- K3(CO3)F in R-3c: r²SCAN number of 2p electrons per fluorine atom in filled states 5.8, centre of gravity of the occupied F 2p states with respect to the top of the valence band -2.88 eV
- KBaGdWO6 in F-43m: r²SCAN ⟨V_Bader⟩(K) 17.6 Å³, ⟨V_Bader⟩(Ba) 23.1 Å³, ⟨V_Bader⟩(Gd) 14.0 Å³, ⟨V_Bader⟩(W) 8.5 Å³, ⟨V_Bader⟩(O) 14.2 Å³
- Cr2ZrTaO8 in Cmmm: r²SCAN+U ε2^inter(3 eV) 0.79, ε2^inter(5 eV) 6.6
- lanthanum scandium selenide (LaScSe2) in R-3m, No. 166: r²SCAN spectral width of the indefinite-permittivity range 0.00 eV, interband ε2 averaged over 800–2500 nm 8.3